DFT results

Q: What does r²SCAN+rVV10 give for the Nb-Cu-Co-Al compound NbCu2CoAl2 (Pmma) (-1% uniaxial strain along [010])?
A: The density of states within about 0.4 eV of the Fermi level is 0.527 states/eV per atom, the energy relative to the unstrained cell is 0.448 meV/atom and the uniaxial stress, positive in tension is -1.035 GPa.